First-principles data

r²SCAN run on rhombohedral Ni3C finished: shear modulus = 71 GPa, Young's modulus = 193 GPa
r²SCAN run on In2CdCu2Se5 (Cm) finished: shear modulus = 21 GPa, Young's modulus = 56 GPa